Computed values

r2SCAN predicts that AlCuTm (space group P$\bar{6}$2m, #189) has a phonon-limited resistivity at 300 K of 27.0 μΩ cm.
r2SCAN gives MgB (space group R$\bar{3}$m, #166) a phonon-limited resistivity at 300 K of 5.8 μΩ cm.
r2SCAN predicts that SnMgEr (space group I4/mmm, #139) has a phonon-limited resistivity at 300 K of 24.0 μΩ cm.
r2SCAN gives Nb$_5$S$_4$ (space group I4/m, #87) a phonon-limited resistivity at 300 K of 100.0 μΩ cm.